DFT results

| Compound | Theory | Remark | Substitution energy (Ru taken from solid Ru, Si returned to solid Si) [eV] | Segregation energy (from the like site 4.5 Å deep, negative if this site is favored) [eV] |
|---|---|---|---|---|
| Ru in place of one Si atom 2.7 Å below the Si-terminated hexagonal MoSi2(10-11) surface | BEEF-vdW on rescaled rev-vdW-DF2 geometries | the same calculation in rev-vdW-DF2 missed its lab check on pure metals | 1.46 | -0.65 |